DFT results

gas-phase reaction SiH3Br → SiH3 + Br by a collision-limit estimate on PBE0-D3(BJ) (remark: not checked against measurements) → upper bound on log10(k∞/s⁻¹) at 200 °C -24.8, upper bound on log10(k∞/s⁻¹) at 300 °C -17.6, upper bound on log10(k∞/s⁻¹) at 400 °C -12.5
an extra Na atom in amorphous Si2N2O, Fermi level at mid-gap by r²SCAN+rVV10 on r²SCAN geometries (remark: not checked against measurements; a learned potential made the glass; the guest binds to a flaw of the glass in some cells) → thermodynamically stable charge state 1 e
reaction between adsorbed Al(N(CH3)2)3 and adsorbed Ta(CH3)3Cl2 yielding Al(N(CH3)2)3Cl and Ta(CH3)3Cl adsorbates on aluminum-terminated Al3Ta(110) by harmonic transition-state theory on r²SCAN+rVV10//rev-vdW-DF2 (remark: the same calculation in rev-vdW-DF2 missed its lab check on barriers) → log10 of the backward rate constant in site⁻¹ s⁻¹ at 300 °C and unit coverages -3.8
low-density a-InGaZnO4 model with ρ = 5.24 g·cm⁻³, In atom (bonded to 6 O at 2.09 to 2.33 Å), quenched sample no. 5, free of defects by r2SCAN (remark: such values missed their lab check, which had only other elements; a learned potential made the glass) → C_Q(¹¹⁵In) -235 MHz, EFG asymmetry parameter η 0.68